DFT results

Formula	Theory	Remark	Result
isolated Ag adatom on single-layer hexagonal BN	PBEsol	the same calculation in r2SCAN+rVV10 missed its lab check on barriers	activation energy for adatom hopping along the easiest direction 0.011 eV
a single V adatom on Mo(110)	RPBE	the same calculation in r2SCAN+rVV10 missed its lab check on barriers; functionals disagree on its spin	activation energy for adatom hopping along the easiest direction 0.399 eV
isolated Ag adatom on Al(111) under 1.5% biaxial compressive strain	r2SCAN+rVV10	not checked against measurements	activation energy for adatom hopping along the easiest direction 0.070 eV
a single Ga adatom on bare RuAl(110)	rev-vdW-DF2	the same calculation in r2SCAN+rVV10 missed its lab check on barriers	activation energy for adatom hopping along the easiest direction 0.510 eV; surface migration energy by the hopping mechanism, second easiest direction 0.828 eV